Calculated properties

Compound; Symmetry; Case; Functional; Remark; Result
wurtzite AlN; P63mc; Ir substituting for Al, 1 in 24; r²SCAN-L; doubtful: it includes the strain energy of another functional's geometry; substitution energy 7.4 eV
Rh2PtCuAl8 intermetallic; C222, #21; neutral point defect Cu_{Pt}, 48-atom cell, from the pure elements; r²SCAN+rVV10; -; formation energy 1.5 eV
Ti4MoAl3; P4/mmm; neutral Al-on-Mo antisite, 32-atom cell; DFT (r2SCAN); -; largest shift of a host atom 0.126 Å
RbAuI4O12; C2, #5; neutral point defect Au_{I} (site 1 of 2), 36-atom cell; DFT (r2SCAN); -; "net spin moment of the cell 2 μB; largest spin moment on one atom 0.803 μB"
TaMoCo3Al7; P1; Si substituting for Al (next to 10 Al, 1 Mo and 1 Ta), 1 in 21; DFT (r2SCAN); -; density of states within about 0.4 eV of the Fermi level 0.664 states/eV per atom
SrMg5Se5S; Cm, #8; -; GLLB-SC; -; mean electron effective mass 0.21 m_e
Sc3In3Ga2N8; Cm; neutral In-on-Ga antisite (6-fold site), 48-atom cell, from the pure elements; DFT (PBEsol); -; formation energy 0.5 eV
NiS6F2; P-1; -; hybrid DFT (HSE06); -; computed band gap 2.5 eV
YRhAl4Ge2; R-3m; neutral Al-on-Ge antisite, 32-atom cell, from the pure elements; DFT (PBEsol); -; formation energy 1.4 eV
Y6AuAg5; P2/m; Ca substituting for Y (14-fold site), 1 in 12; DFT (PBEsol); -; substitution energy 0.1 eV
PdCu4Zn5 intermetallic; P4/mmm, #123; (110) slab, 8.3 Å film; hybrid DFT (HSE06); doubtful: the cells may differ in a second way, such as a distortion that only some of them made, so their differences needn't come from the stated change; work function 4.6 eV
MgV2O4 (magnesium vanadium oxide); I4_1/amd, #141; -; r²SCAN+rVV10; doubtful: the run may have ended in a false, metastable or unconverged electronic or spin state; density of states within about 0.4 eV of the Fermi level 0.447 states/eV per atom
ordered BaS0.25Se0.75; R-3m, #166; neutral point defect v_{Ba} (next to 3 S and 3 Se), 32-atom cell; TASK; -; "computed widest gap near the Fermi level 3.668 eV; computed gap between filled and empty levels 0.000 eV"
Zr5Ru6Al intermetallic; Immm, #71; neutral point defect v_{Zr} (site 1 of 3), 24-atom cell, from the pure elements; DFT (r2SCAN); -; formation energy 5.0 eV
SrPdP (strontium palladium phosphide); P6_3/mmc, #194; (11-20) slab, 8.2 Å film; r²SCAN+SOC; -; density of states within about 0.2 eV of the Fermi level 0.626 states/eV per atom
Ba3NiO5 (barium nickel oxide); I4/mcm, #140; point defect S_{O} (next to 6 Ba), 1 in 20; DFT (PBEsol); -; substitution energy 2.1 eV
YRhPt intermetallic; Imma, #74; neutral point defect Rh_{Pt}, 36-atom cell, from the pure elements; DFT (PBEsol); doubtful: it relaxed to a cell whose proportions differ from the given one's by over 8%; formation energy 0.5 eV
TiTaRu2 intermetallic; Cmmm, #65; point defect Fe_{Ru} (site 1 of 2), 1 in 12; DFT (r2SCAN); -; substitution energy 0.5 eV
BaAg2Zn2 intermetallic; I4/mmm, #139; (100) slab, 7.1 Å film; TM; doubtful: it includes the strain energy of another functional's geometry; surface energy 0.8 J/m2
Hf2Fe3Sn intermetallic; P6_3/mmc, #194; (10-10) slab, 8.8 Å film; hybrid DFT (HSE06); doubtful; work function 3.9 eV
TiVO4 (titanium vanadium oxide); Pmma, #51; (110) slab, 6.6 Å film; DFT (r2SCAN); -; surface energy 1.1 J/m2
cubic SrTiO3; -; neutral point defect Ti_{Sr}, 40-atom cell, from the pure elements; DFT (r2SCAN); doubtful: the cell's symmetry or starting geometry may have kept it from a lower structure; formation energy 4.5 eV
Ta3W3Mo2 intermetallic; Immm, #71; (010) slab, 11.3 Å film; hybrid DFT (HSE06); -; density of states within about 0.2 eV of the Fermi level 0.504 states/eV per atom
Ni4AuAgIn6 intermetallic; P2/m, #10; -; BEEF-vdW; -; density of states within about 0.4 eV of the Fermi level 0.464 states/eV per atom